[HSE06] Na4TeO5 (P-1): calculated least direct gap = 4.16 eV
[HSE06] NbCu3Te2Se2 (Cmm2): calculated least direct gap = 2.12 eV